Computed values

Compound; Space group; Case; Theory; Remark; Average DOS within approximately ±0.2 eV of the Fermi level [states/eV per atom]
tetragonal AgIn5(110); P4/mmm, No. 123; 9.2 Å film; r2SCAN; doubtful; 0.415